DFT results

Calculations on a C atom (in CH3Cl2Si; bonded to 3 H and Si) of reacted SiMeCl3 (split into CH3Cl2Si (on Hf and O) and Cl (on Hf)) on monoclinic HfO2(-111) hydroxylated to 2.3 bridged and 2.3 terminal OH groups/nm² (coverage 0.76 per nm²) with r2SCAN ΔSCF on r2SCAN+rVV10 geometries (remark: not checked against measurements; other products may be lower) yield a core-level C 1s binding-energy shift (relative to C bonded to 3 H and Si in gaseous SiMeCl3) of -1.37 eV, an initial-state part of the C 1s shift (relative to C bonded to 3 H and Si in gaseous SiMeCl3) of -0.41 eV and a final-state (screening) part of the C 1s shift (relative to C bonded to 3 H and Si in gaseous SiMeCl3) of -0.96 eV.

With HSE06 ΔSCF on r2SCAN+rVV10 geometries, we obtain for a C atom (bonded to 3 H and C; one of 3 alike) of intact adsorbed tBuOH on amorphous Al2O3 with 7.2 OH per nm² (coverage 0.90 per nm²) (remark: not checked against measurements; one small patch, and a learned potential made the glass; the surface is metastable, as it has a lower form) a core-level C 1s binding-energy shift (relative to C bonded to 3 H and C in gaseous tBuOH) of 0.28 eV.

With PBEsol ΔSCF on r2SCAN+rVV10 geometries, we obtain for a C atom (bonded to 3 H and Hf) of intact adsorbed Hf(MeCp)2Me(OMe) on am-SiO2 with a surface F concentration of 4.1 at./nm² (coverage 0.69 per nm²) (remark: not checked against measurements; one small patch, and a learned potential made the glass; the surface is metastable, as it has a lower form; partly dissociated, with a bond stretched by over 18%) a core-level C 1s binding-energy shift (relative to C bonded to 3 H and Hf in gaseous Hf(MeCp)2Me(OMe)) of 0.30 eV.

Calculations on a C atom (in CH4, which has no bond to the surface; bonded to 4 H) of reacted AlMe2(OiPr) (split into C4H10AlO (on Ru) and CH4 (with H from the slab, with no bond to the surface)) on H/Ru(0001) (1 ML, fcc hollow) (coverage 0.99 per nm²) with RPBE ΔSCF on r2SCAN+rVV10 geometries (remark: not checked against measurements; other products may be lower; the hole is probably overscreened in this small cell) yield a C 1s core-level shift vs. C bonded to 3 H and Al in gaseous AlMe2(OiPr) (adsorbate-free surface work function added) of -0.06 eV.

With r2SCAN ΔSCF on r2SCAN+rVV10 geometries, we obtain for a C atom (in C6H17HfN3; bonded to 3 H and N; 4.6 Å above the adsorbate-free surface's top heavy atom; one of 3 alike) of reacted Hf(NMe2)4 (split into C6H17HfN3 (on N and Si), H (on N) and C2H6N (on Si)) on bare (10-10) β-Si3N4 (coverage 0.76 per nm²) (remark: not checked against measurements; other products may be lower) a core-level C 1s binding-energy shift relative to C bonded to 3 H and N in gaseous Hf(NMe2)4, a mean over 8 such atoms of 1.47 eV, an initial-state component of the C 1s core-level shift (CLS) with respect to C bonded to 3 H and N in the free Hf(NMe2)4 molecule, averaged over the 8 such atoms of 2.46 eV and a screening contribution to the C 1s CLS relative to gas-phase TDMAHf (C bonded to 3 H and N, averaged over 8 such atoms) of -0.99 eV.

With HSE06 ΔSCF on r2SCAN+rVV10 geometries, we obtain for a C atom (bonded to H and 2 C; one of 5 alike) of intact adsorbed benzaldehyde on hydroxylated monoclinic ZrO2(-111) surface (4.5 bridging OH/nm²) (coverage 0.75 per nm²) (remark: not checked against measurements; a bond of the surface opens) a core-level C 1s binding-energy shift (relative to C bonded to H and 2 C in gaseous benzaldehyde, a mean over 5 such atoms) of -1.19 eV.